Q: What does DD-r2SCAN give for Sn on Si's site next to interstitial O in alpha-quartz SiO2 [P3221] (in its lowest form at each charge) (remark: not checked against measurements)?
A: The lowest principal elastic dipole moment at charge 0 (positive sign: defect expands the lattice) is 1.4 eV, the intermediate eigenvalue of the elastic dipole tensor in charge state 0 (positive for lattice expansion) is 6.1 eV and the largest principal value of the elastic dipole tensor in charge state 0 (positive for lattice expansion) is 10.7 eV.

Task: estimate the PBEsol result for a (111) superlattice of rock-salt MgO and ZnO (1 and 1 cation planes in turn, stress-free, space group R-3m, pseudocubic axes a ≤ b ≤ c, single domain at 0 K and fixed strain) (remark: not checked against measurements; r2SCAN+rVV10 misses the rise in permittivity seen in real (Be,Mg)O films).
Answer: cross-plane relative permittivity ε$_{r}$ between applied fields of ±1 MV/cm 14.6, P(1 MV/cm) − P(0) normal to the layers 1.21 μC/cm2 and stored energy density U at 1 MV/cm along the stacking direction 0.60 J/cm³

Task: estimate the r2SCAN on HSE06 geometries result for Mg on In's site next to N on O's site in bixbyite In2O3 [Ia-3] (charge +2, spin 1, on the In site with 6 O at a mean 2.19 Å, about C1 symmetry, nucleus: In with 5 O at 2.10 to 2.18 Å and 1 N at 2.51 Å, 2.51 Å from the atom with the most spin) (remark: the isotropic part lacks core polarization).
Answer: isotropic part of the ¹¹⁵In hyperfine interaction -5.16 MHz and axial component of the ¹¹⁵In hyperfine tensor, (A∥ − a$_{iso}$)/2 6.26 MHz

Task: estimate the HSE06 result for a Li–Li defect pair (Li$_{i}$–Li$_{Ga}$) in wurtzite gallium nitride (energetically preferred configuration in each charge state) (remark: not checked against measurements).
Answer: lowest principal elastic dipole moment at charge -1 and E$_{F}$ = E$_{v}$ (positive sign: defect expands the lattice) 3.6 eV, second-largest principal value of the elastic dipole tensor P$_{ij}$ at q = -1 with the Fermi level at the valence band edge (positive sign for expansion) 4.0 eV and maximum eigenvalue of the elastic dipole tensor P$_{ij}$ for q = -1 and E$_{F}$ = E$_{VBM}$ (positive = expansive) 6.6 eV

Q: What does PBE0-D3(BJ)/SMD//B3LYP-D4 with 12 explicit outer waters give for the dissociation of [La(C$_{6}$H$_{6}$O$_{7}$)(H$_{2}$O)$_{7}$]⁺ into [La(C$_{6}$H$_{5}$O$_{7}$)(H$_{2}$O)$_{6}$], H$_{2}$O and H⁺ in water (ligand, in any protonation state: citrate) (remark: the same calculation in ωB97M-V/SMD missed its lab check; the method's mean absolute error on like measurements is 2.2 log units)?
A: The pKa value at 25 °C is -0.7.

Task: estimate the RPBE result for bulk diffusion of Ge in Ir (remark: the same calculation in r2SCAN missed its lab check).
Answer: Q$_{d}$, including any defect formation 3.30 eV

Task: estimate the HSE06 on r2SCAN geometries result for an In atom (bonded to 5 O; to 6 O without the defect; 2.82 Å from the defect) at interstitial H (charge +1; as a hydroxyl; nearest metals Zn at 2.5 Å, In at 2.8 Å, In at 2.9 Å, In at 3.0 Å and In at 3.0 Å) in amorphous oxide with a metal composition of In:Ga:Zn = 10:1:1 (remark: such values missed their lab check, which had only other elements; a learned potential made the glass; the structure isn't a minimum in HSE06; includes a lasting rearrangement of the glass).
Answer: indium-115 quadrupolar coupling C_Q 283 MHz

Task: estimate the HSE06 result for O-site C (C$_{O}$) in bixbyite scandia (remark: a charge may not be stable; the host's gap may be too narrow).
Answer: (+2/+1) charge transition level above the VBM 3.03 eV and (+2/+1) charge transition level below the CBM 2.68 eV

Q: What does r2SCAN give for a Si–Cd defect pair (Si$_{Ga}$–Cd$_{Ga}$) in zinc-blende gallium phosphide [F$\bar{4}$3m] (energetically preferred configuration in each charge state) (remark: not checked against measurements)?
A: The defect relaxation volume for q = 0 is 5.1 Å3, the lower bound over defect orientations of the formation energy change per unit tensile biaxial strain in the (001) plane, defect charge 0 is -39 meV/%, the biaxial strain coefficient of the defect formation energy ((001) plane, tensile positive), highest value over all orientations, charge state 0 is -28 meV/%, the strain derivative of the defect formation energy for uniaxial stress along [110] (tensile strain positive), charge state 0, minimum over defect orientations is -21 meV/% and the maximum ∂E$_{form}$/∂ε over orientations, uniaxial tension along [110] with lateral relaxation, charge state 0 is -13 meV/%.

Task: estimate the PBEsol on r2SCAN geometries result for substitutional Nb on the Ta site in amorphous Ta$_{40}$W$_{35}$Si$_{25}$ (average over sites) (remark: not checked against measurements; a learned potential made the glass; only 2 sites gave a value).
Answer: E$_{f}$ of the substitutional defect relative to bulk Nb and bulk Ta -0.05 eV

Q: What does harmonic transition-state theory on r2SCAN+rVV10//rev-vdW-DF2 give for AlCl* + H* → Al* + HCl* on Al/Ru-terminated RuAl(110) (remark: the same calculation in rev-vdW-DF2 missed its lab check on barriers; the path's real top is probably higher; only an estimate, as no saddle converged; the slab's lower magnetic state isn't used)?
A: The log10(k$_{f}$/s⁻¹) at 200 °C, per site at unit coverages is -13.8, the log10(k$_{f}$/s⁻¹) at 300 °C, per site at unit coverages is -8.8, the log10(k$_{f}$/s⁻¹) at 400 °C, per site at unit coverages is -5.3 and the log10 of the site-normalized backward rate constant in s⁻¹ at unit coverages, 300 °C is 10.1.

Task: estimate the LAK on r2SCAN+rVV10 geometries result for HfS$_{2}$ (P-3m1) with 5.56% of the S sites occupied by As (1.7×10²¹ cm⁻³) (non-SOC calculation, bulk layered phase, ordered array of charge-neutral dopants, undoped lattice constants from r2SCAN+rVV10) (remark: not checked against measurements; its carriers are neither clearly free nor bound; the valence band edge is ill-defined).
Answer: mean energy of the majority-spin As p level in the valence band (above the valence band edge) -0.12 eV, bottom of the majority-spin As p level in the valence band (above the valence band edge) -0.54 eV, top of the majority-spin As p level in the valence band (above the valence band edge) 0.26 eV, filling of the majority-spin As p level in the valence band 100 % and share on As of the majority-spin As p level in the valence band 28 %

Q: What does r2SCAN+rVV10 give for the etch step (*Si)(*SiH)2Si• + Br2(g) → (*Si)(*SiH)2SiBr + Br(g) (the dangling bond taking Br from Br2) on slab of Si(110) whose top-layer atoms are each capped with one H (in-plane cell area of 1.25 nm²)?
A: The change in perpendicular dipole moment per cell from the starting surface to the end of the step (positive towards the vacuum, any evolved gas removed) is -0.11 e Å.

Task: estimate the PBE0-D3(BJ)//ωB97X-D3(BJ) result for the post-reaction complex of the gas-phase protolysis Si(OCH$_{3}$)$_{2}$(OH)$_{2}$ + H$_{2}$O → Si(OCH$_{3}$)(OH)$_{3}$ + CH$_{3}$OH (in the singlet electronic state) (remark: not checked against measurements).
Answer: enthalpy relative to the separated reactants at 298 K -32.6 kJ mol⁻¹

Task: estimate the DD-PBE0 on HSE06 geometries result for a H–Sc defect pair (H$_{i}$–Sc$_{Hf}$) in m-hafnia (charge -1, spin 1/2, about C1 symmetry, nucleus: Hf with 7 O at 2.04 to 2.24 Å, 3.38 Å from the atom with the most spin) (remark: this charge is never the stable one).
Answer: site spin magnetisation (Voronoi-cell integration) 0.023 electrons

Task: estimate the binary-encounter-Bethe (BEB) theory on G0W0 levels//ωB97X-D3(BJ) result for gaseous SiF2(NH2)2 (name: diaminodifluorosilane) (remark: not checked against measurements).
Answer: total EI cross section (100 eV) 9.91 Å², total EI cross section (200 eV) 8.48 Å², total EI cross section (500 eV) 5.29 Å² and total EI cross section (1000 eV) 3.29 Å²